| crystal | symmetry | case | method | result | measured |
|---|---|---|---|---|---|
| tetragonal BaO₆PbSn₂ | P4/mmm | - | SevenNet-0 (machine-learned potential) | cell volume per atom 14.4 Å³/atom | - |
| rhombohedral AsS₃Tl₃ | R3m | - | HSE06@PBE | calculated band gap 1.28 eV | - |
| ZrMo3N4 | P-3m1 | - | r²SCAN | E_f -0.71 eV atom⁻¹ | - |
| orthorhombic AlAsGa₃P₂Sb | Aem2 | - | PBEsol | cell volume per atom 22.7 Å³/atom | - |
| S₃Sb₂Sc₂SeTe₂ | - | two-dimensional (2D) nanosheet | PBEsol | lattice parameter along the a axis 7.905 angstrom; lattice constant b 13.69 angstrom; mean nearest-neighbour distance 2.664 angstrom; thickness t measured between outermost atomic centres 6.809 angstrom | - |
| hexagonal As₄GaGd₃Na₃ | P6₃mc | - | PBE+U | E_f -0.73 eV atom⁻¹ | - |
| WMoS2Te2 | P-6m2 | - | r2SCAN+rVV10 | cell volume per atom 21.5 Å³/atom | - |
| cubic CoNiSi | F4̄3m | same cell size and shape as PtNiSi | vdW-DF-cx | magnetic moment 0.56 μB per atom | - |
| hexagonal B₂Ni₁₃Y₃ | P6/mmm | ε_biax = +0.5% in the (0001) plane | PBEsol | magnetic moment 0.05 μB per atom | unstrained B2Ni13Y3 (phase not stated): saturation moment per atom 0.0139 μB (5 K, in 5 T, weak ferromagnetism) |
| Pd3Hg | Pm-3m | - | PBE | DOS within ~0.2 eV of E_F 0.974 states/eV per atom; avg. Fermi velocity v_F 3.536 10⁵ m/s | - |
| CoAg | P-6m2 | - | PBE | magnetic moment 0.90 μB per atom | - |
| orthorhombic GeO₆Si₂ | C222 | uniaxial strain ε = +1% along [010] | PBE | E_strain 0.337 meV atom⁻¹; axial stress under uniaxial loading (tensile positive) 0.820 GPa | - |
| AlSb | F-43m | +1.5% biaxial strain in the (001) plane | GW (G0W0@LDA) | calculated E_g^dir 1.959 eV | unstrained AlSb (zincblende, F-43m): smallest direct gap 2.39 eV (0 K) |
| monoclinic zirconium tritelluride | P2₁/m | - | r2SCAN+D3(BJ) | mean first-shell distance ⟨R⟩ for the Te site 2.993 angstrom | - |
| rhombohedral Ir₃La | R3̄m | at a pressure of 16 GPa | r²SCAN | DOS within ~0.4 eV of E_F 0.802 states/eV per atom | - |
| RbKBrI | P4/mmm | +3.6% biaxial strain in the (001) plane | GW (G0W0@PBE) | calculated E_g^dir 6.111 eV | - |